First-principles data

At the GGA-PBEsol level, a neutral fluorine vacancy defect (Vac_F) (10-fold site) in beta1-ThK2F6 (pure-element reservoirs, 27-atom supercell) shows a formation energy of 6.36 eV.

At the HSE level, a neutral Ca vacancy (18-fold site) in CaPt5Sb (P-1) (42-atom cell, from the pure elements) (remark: doubtful: it includes the strain energy of another functional's geometry) shows a formation energy of 4.30 eV.

At the r²SCAN level, a neutral Ga vacancy (next to 2 Ga) in La3Ga3Al (P-1) (28-atom cell, from the pure elements) shows a formation energy of 2.29 eV.

At the HSE level, a neutral antimony vacancy defect (Vac_Sb) (site 1 of 2) in tetragonal ordered GaAs0.25Sb0.75 (P-4m2) (pure-element reservoirs, 32-atom supercell) (remark: doubtful: it includes the strain energy of another functional's geometry) shows a formation energy of 3.33 eV.

At the TM level, a neutral native palladium interstitial (Pd_i) in tetragonal Pd7MgTe2 (I4/mmm) (pure-element reservoirs, 30-atom supercell) (remark: doubtful: it includes the strain energy of another functional's geometry) shows a formation energy of -0.38 eV.

At the PET-MAD-S 1.6 (machine-learned potential) level, a neutral arsenic vacancy defect (Vac_As) (next to 4 B) in monoclinic InB5P3As3 (Cm) (pure-element reservoirs, 36-atom supercell) shows a formation energy of 4.29 eV.

According to GGA-PBEsol, a neutral aluminum vacancy defect (Vac_Al) in triclinic ordered Ga0.75Al0.25As0.25Sb0.75 (P1) (pure-element reservoirs, 32-atom supercell) has a formation energy of 1.95 eV.

At the SevenNet-l3i5 (machine-learned potential) level, a neutral bromine vacancy defect (Vac_Br) in tetragonal PtTl2Cl5Br (I4mm) (pure-element reservoirs, 36-atom supercell) shows a formation energy of 0.99 eV.